Within r2SCAN-D4//ωB97X-D3(BJ), gaseous CF3 (name: trifluoromethyl radical) (remark: not checked against measurements) is found to have an IE_v of 11.08 eV, an EA_vert of 0.23 eV and an anion VDE of 2.66 eV.
gaseous RuCl(CO)4 (name: tetracarbonylchlororuthenium) was studied in B2GP-PLYP-D3(BJ)//ωB97X-D3(BJ) (remark: not checked against measurements), where its IE_v equals 8.00 eV, its adiabatic ionization potential equals 7.67 eV, its EA_vert equals 2.45 eV, its adiabatic electron affinity equals 3.04 eV and its anion VDE equals 4.06 eV.
gaseous Hf(OMe)4 (name: tetramethoxohafnium) was studied in ωB97M-V//ωB97X-D3(BJ) (remark: not checked against measurements), where its IE_v equals 9.69 eV and its adiabatic ionization potential equals 9.12 eV.
gaseous SnH2Br2 (name: dibromodihydridotin) was studied in PBE0-D3(BJ)//ωB97X-D3(BJ) (remark: not checked against measurements; an electronic state is unsure), where its IE_v equals 10.22 eV.
gaseous BF(OH) (name: fluoro(hydroxo)boron) was studied in B2GP-PLYP-D3(BJ)//ωB97X-D3(BJ) (remark: not checked against measurements), where its IE_v equals 9.35 eV, its adiabatic ionization potential equals 7.60 eV, its EA_vert equals 0.39 eV, its adiabatic electron affinity equals 0.67 eV and its anion VDE equals 1.03 eV.
gaseous Ru(cod) (name: (1,5-cyclooctadiene)ruthenium) was studied in ωB97M-V//ωB97X-D3(BJ) (remark: not checked against measurements), where its IE_v equals 6.24 eV and its adiabatic ionization potential equals 6.08 eV.
gaseous Si(NSi2H6) (name: (disilylamido)silicon) was studied in B2GP-PLYP-D3(BJ)//ωB97X-D3(BJ) (remark: not checked against measurements), where its IE_v equals 6.64 eV, its adiabatic ionization potential equals 6.25 eV, its EA_vert equals 0.49 eV, its adiabatic electron affinity equals 0.81 eV and its anion VDE equals 1.08 eV.
Within ωB97M-V//ωB97X-D3(BJ), gaseous AlCl2(NHtBu) (name: (tert-butylamido)dichloroaluminium) is found to have an IE_v of 9.23 eV.